Computed values

We ran PBEsol+D3 on In3Ga2AlP6 [Pm] (+6.75% shear strain between [010] and [100]) (remark: doubtful) and found that its electron effective mass is 0.19 m_e.

When the Nb-Ni-Al compound NbNi2Al [P4/mmm] (in the NbPd2Al lattice) is calculated with OFR2, the computed E_gap is 0.00 eV. In experiments on unstrained NbNi2Al (Heusler, Fm-3m), the band gap is 0 eV (a metal, no gap).